alpha-Al2O3 [R-3c], Ru on Al's site, charge +2, spin 3/2, about C3 symmetry, nucleus: Ru with 6 O at 1.89 to 1.96 Å, part of the defect and with the most spin by r2SCAN on HSE06 geometries (remark: not checked against measurements) → C_Q(¹⁰¹Ru) 6.36 MHz